Within PBEsol, interstitial C at the coincidence interface of Si-terminated NiSi2(111) with N-terminated TiN(111) (one solute atom per 0.88 nm², matched at 7:12 surface cells, rotated by 10.9°, TiN strained by -2.8% and -2.8%) (remark: not checked against measurements; an idealized interface, with no sites tried inside the TiN) is found to have a segregation energy from an interstitial site in bulk NiSi2 (negative if bound) (most stable site) of -2.42 eV.